Calculated properties

Compound & System & Functional & Remark & Result \\
\hline
NH₂/H-terminated Si(100)-(2×1) (one of each per dimer, all NH₂ on the same side of the dimer row) & band of the symmetric N-H stretch of NH2 bonded to Si (the lower in wavenumber of 2 such; one mode per cell) at the reacting site after the step N-H* + MoO2Cl2 → N-MoO2Cl* + HCl, lateral cell size 1.2 nm² & rev-vdW-DF2 & the product may have lower forms & harmonic vibrational frequency 3350 cm⁻¹ \\
dissociative electron attachment to gas-phase GeHI₃ yielding GeI₃⁻ + H & - & CCSD(T)//ωB97X-D3(BJ) & not checked against measurements & 0 K thermochemical limit for the reaction -0.76 eV \\